[PET-OMat-S (machine-learned potential)] Mn2CoPd3Ni9 (space group No. 8): volume = 12 Å³/atom
[HSE06] ordered PbSe0.375S0.375Te0.25 (space group No. 22): volume = 30 Å³/atom